{"compound": "Hf4NbS10", "space_group": "C2/m", "method": "r2SCAN+D3(BJ)", "a-axis length [Å]": 13.30, "b-axis length [Å]": 3.571, "length of lattice vector c [Å]": 13.72}
{"compound": "HfNiAl5", "space_group": "P4/mmm, no. 123", "system": "Zr replacing Hf, 1-in-4 replacement", "method": "DFT-r2SCAN", "a-axis length [Å]": 4.100, "length of lattice vector c [Å]": 6.643, "mean distance between the dopant and its 12 nearest neighbours [Å]": 2.885, "relative change in volume per atom [%]": 0.283}
{"compound": "chalcopyrite ZnGeAs2", "system": "Sn replacing As, 1-in-16 replacement", "method": "DFT-r2SCAN", "a-axis length [Å]": 5.683, "length of lattice vector c [Å]": 11.34, "mean distance between the dopant and its 4 nearest neighbours [Å]": 2.598, "relative change in volume per atom [%]": 1.542}
{"compound": "La3YO6", "space_group": "R-3, no. 148", "system": "Pb replacing Y (site 1 of 2), 1-in-4 replacement", "method": "DFT-r2SCAN", "a-axis length [Å]": 10.19, "length of lattice vector c [Å]": 11.76, "mean distance between the dopant and its 6 nearest neighbours [Å]": 2.350, "relative change in volume per atom [%]": 0.710}